First-principles data

- BaCoO2(10-10) slab (P3_121), 6.6 Å slab: PBEsol E_surf 0.77 J/m2
- MnFe3CoNi(110) slab (P4mm), 6.9 Å slab: MEAM (force field) E_surf 2.07 J/m2
- Y2Se3(001) slab (Fddd), 12.1 Å slab: LDA computed VBM–CBM gap 1.57 eV
- Sc4C2Bi (R-3m): r²SCAN+SOC mean density of states in a window of roughly ±0.4 eV centred on EF 0.553 states/eV per atom
- Pd3Ni (P4/mmm), neutral palladium vacancy (next to 12 Pd), 32-atom host supercell: PBEsol mean density of states in a window of roughly ±0.4 eV centred on EF 1.482 states/eV per atom, spin polarization near the Fermi level -39.03 %, M_tot per cell 14.1 μ_B, highest spin magnetic moment among all atomic sites 0.939 μ_B
- Mg5Zr4 (I4/mmm): LDA mean density of states in a window of roughly ±0.2 eV centred on EF 0.741 states/eV per atom
- Nb3Ga2C (P4_132), niobium-site vanadium, site fraction 1/12: rVV10 ΔE_sub 0.32 eV
- B20 NiSi (P2_13), silicon-site aluminum, site fraction 1/16: LDA (remark: doubtful: it includes the strain energy of another functional's geometry) ΔE_sub -1.06 eV
- Ag2V3S6Te (P-62m), sulfur-site nitrogen (4-fold site), 5.56% N-doped: revTPSS mean density of states in a window of roughly ±0.4 eV centred on EF 0.413 states/eV per atom
- LaBiO2Te(100) slab (I4mm), 6.1 Å slab: HSE06 mean nearest-neighbour distance 2.437 Å, film thickness (nucleus to nucleus) 5.940 Å, shortest interatomic distance 2.142 Å
- Pd3Se(110) slab (Cmcm), 13.6 Å slab: r²SCAN computed VBM–CBM gap 0.00 eV
- Sc4Sb3Se (Pmm2), selenium-site sulfur, site fraction 1/4: HSE06 ΔE_sub -0.02 eV
- BiIn3Se6(010) slab (P2_1/m), 8.3 Å slab: r²SCAN ionization potential 6.06 eV
- La6As3TeSe2 (P-1): r²SCAN mean density of states in a window of roughly ±0.4 eV centred on EF 0.409 states/eV per atom
- Mg2Y (I4_1/amd), yttrium-site zirconium, site fraction 1/8: PBEsol ΔE_sub 0.55 eV
- MoRh2Al (P4/mmm): PBEsol formation energy -0.63 eV atom⁻¹
- Co2IrCu2Al3 (Pmm2): PBEsol volume per atom 12.1 Å³/atom
- Mg2ZrAgAuGa2 (P2/m): r²SCAN mean density of states in a window of roughly ±0.4 eV centred on EF 0.405 states/eV per atom, mixing energy relative to Mg2ZrAu2Ga2 and Mg2ZrAg2Ga2 in the R-3m structure 2.739 meV/atom
- FePt2Ni2 (R3m): PBEsol lowest zone-centre optic mode frequency (negative when imaginary) 51.69 cm^-1
- BiSbS3 (C2/m), nanosheet, 2L: vdW-DF2 ionization potential 6.43 eV
- VNi5 (Cmmm): OFR2 (remark: doubtful: it includes the strain energy of another functional's geometry) formation energy -0.17 eV atom⁻¹
- ScHfZr2 (P4/mmm), Ta substituting for Hf, 1 in 8: PBEsol mean density of states in a window of roughly ±0.4 eV centred on EF 1.385 states/eV per atom
- Cu4Zn2Si2S6TeSe (Pm): PBEsol theoretical density 4.589 g/cm3, mean nearest-neighbour distance 2.247 Å, lattice parameter a 6.539 Å, b-axis length 7.494 Å, cell length c 6.569 Å, ∠(a, c) of the conventional cell 109.2 degrees
- TaMnIr2 (P4/mmm), Pt substituting for Ir, 1 in 16: PBEsol+DMFT long-time d-shell moment in the paramagnet (maximum over sites) 3.032 μ_B, maximum equal-time d-shell moment 3.325 μ_B
- CdCl2, neutral chlorine vacancy in a sheet, 36-atom host supercell: r²SCAN M_tot per cell 1 μ_B, highest spin magnetic moment among all atomic sites 0.072 μ_B
- HfWO4 (P4/nmm): r²SCAN+rVV10 mean density of states in a window of roughly ±0.4 eV centred on EF 0.684 states/eV per atom
- Y3Sc3RhPb2 (P-62m): PBEsol (remark: doubtful: the average over energy may be far from the value at the Fermi level itself, and can even change the other way) mean density of states in a window of roughly ±0.4 eV centred on EF 1.138 states/eV per atom
- HfSn2GeO8 (Immm), neutral oxygen vacancy (next to 1 Ge, 1 Hf and 1 Sn), 24-site supercell, all Δμ = 0 relative to the elemental phases: PBEsol E_f 4.09 eV
- Co3NiAl3 (R3m), cobalt-site ruthenium (site 1 of 3), 16.7% Ru-doped: PBEsol lattice parameter a 2.667 Å, cell length c 42.08 Å, average bond length at the dopant site (12 nearest neighbors) 2.628 Å, relative variation of the volume per atom 2.907 %
- perovskite YGaO3 (Pnma), Hf substituting for Y, 1 in 8: MACE-MPA-0 (machine-learned potential) ΔE_sub 0.31 eV
- Ba2AgO4(001) slab (I4/mmm), 6.4 Å slab: SevenNet-l3i5 (machine-learned potential) E_surf 0.34 J/m2
- La2YIn3Se6 (C2/m): PBEsol volume per atom 29.2 Å³/atom